1. BaCaTa2O6 (P4/mmm): GAM density of states within about 0.4 eV of the Fermi level 0.270 states/eV per atom
2. Ca2CdAsSb (Cmc21), (100) surface, 8.8 Å film: rSCAN (remark: doubtful: it includes the strain energy of another functional's geometry) surface energy 0.81 J/m²
3. NbW3S2Se6 (Imm2, No. 44): LDA density of states within about 0.4 eV of the Fermi level 0.346 states/eV per atom
4. lanthanum iodide LaI3 (Cmcm, No. 63), isolated sheet, 3 layers: HISS electron affinity 3.81 eV